Calculations on Zr₂AgAuZn₂ [P6̄m2] (at p = 2.5 GPa) with DFT (PBEsol) (remark: without LO-TO splitting) yield a highest zone-center phonon of 237 cm-1.
Calculations on MgZnSSe [R3m] (-0.8% (101̄0) biaxial strain) with DFT (PBEsol) yield a calculated band gap of 1.87 eV.
With DFT (PBEsol), we obtain for Hg₃Zn₂Te₅ [I4̄m2] ([001] axis strained uniaxially by -2.4%) a volume of 31.6 Å³/atom.
Calculations on HSbS₂ [C2/m] (+1.6% (010) biaxial strain) with HSE06+D3(BJ) yield a calculated smallest direct gap of 2.183 eV, an energy relative to the unstrained cell of 1.590 meV/atom and a mean in-plane stress, positive in tension of 0.747 GPa.
With DFT (PBEsol), we obtain for Ta₂TiNi [P4mm] a volume of 15.5 Å³/atom.
With HSE12s, we obtain for AuPt [P6̄m2] a calculated band gap of 0.00 eV. Measurements on Au0.5Pt0.5 (alloy) find a band gap of 0 eV (metallic, no gap).
Calculations on CaCd₂ZnTe₄ [R3m] with SevenNet-l3i5+D3(BJ) (machine-learned potential) yield an elastic constant C11 of 49.24 GPa, an elastic constant C12 of 30.31 GPa, an elastic constant C13 of 27.29 GPa, an elastic constant C33 of 64.29 GPa and an elastic constant C44 of -1.19 GPa.
With DFT (PBEsol), we obtain for KSc₂F₇ [Cmmm] a calculated band gap of 5.90 eV.